Computed values

| Crystal | Symmetry | System | Functional | Onset of strong absorption (10 per μm) [eV] | Reflectance at 589 nm [%] | Refractive index at 589 nm | Extinction coefficient at 589 nm | Refractive index at 193 nm | Extinction coefficient at 193 nm | experiment |
|---|---|---|---|---|---|---|---|---|---|---|
| F3 In2 P3 Sc2 | C2 | - | GW (G0W0@r²SCAN) | 2.365 | 28.05 | 3.235 | 0.219 | 1.492 | 1.661 | - |
| Xe | Fm$\bar{3}$m | - | HSE06+D3 | 8.012 | 3.352 | 1.448 | 0.000 | 1.617 | 0.000 | Xe (solid, Fm-3m): refractive index 1.485 (at 589 nm, 80 K) |
| Ba2 F6 Zn1 | I4/mmm | - | DD-r²SCANH | 10.99 | 3.707 | 1.477 | 0.000 | 1.534 | 0.000 | - |
| Al1 Po2 Tl1 | I4/mcm | biaxially strained by +4.5% in the (001) plane, cell otherwise fixed | PBEsol | 1.364 | 48.00 | 4.842 | 1.766 | 0.926 | 2.029 | - |
| Al5 As4 In1 P2 | P3m1 | at 2 GPa | DD-r²SCANH | 3.684 | 24.91 | 2.993 | 0.000 | 2.071 | 3.047 | - |
| Mg8 O16 Si3 Sn1 | Pm | - | revTPSS | 4.338 | 7.989 | 1.788 | 0.000 | 1.967 | 0.135 | - |
| Ir1 Sb1 Te1 | Pmn2$_{1}$ | - | r2SCAN | 1.655 | 48.42 | 5.084 | 1.552 | 1.657 | 2.420 | - |
| MgCdZnSe3 | P63mc | at 1.5 GPa | GW (G0W0@HSE06) | 4.033 | 16.28 | 2.353 | 0.000 | 2.580 | 1.518 | - |